Calculated properties

Formula, Space group, System, Method, Remark, Result
NbCoAl5, P4/mmm, "neutral Co-site vacancy, 28-atom cell, μ_i = μ_i(pure element)", DFT (r2SCAN), -, formation energy 1.94 eV
K2ZrF6, C2/c, -, hybrid DFT (HSE06), -, formation energy -3.55 eV per atom
Sb6S4Se2Te3, -, free-standing 2D crystal, DFT (r2SCAN), doubtful, electron affinity 4.27 eV
Pd3Ag4, Immm, -, PET-MAD-S 1.6 (machine-learned potential), -, bulk modulus 115 GPa